Simulation summary

one S atom on free-standing graphene with a six-atom hole (one ring) whose 6 rim atoms each carry one H was studied in r2SCAN+rVV10 (remark: r2SCAN+rVV10 missed the one such barrier measured; a trap on the path costs more to leave), where its penetration barrier through the sheet from the landing site equals 1.21 eV.
Within r2SCAN+rVV10, single Zr atom on free-standing ML 1H-MoTe2 with one empty Te column (remark: not checked against measurements; a trap on the path costs more to leave; leaving the opening costs more) is found to have a penetration barrier through the sheet from the landing site of 0.90 eV.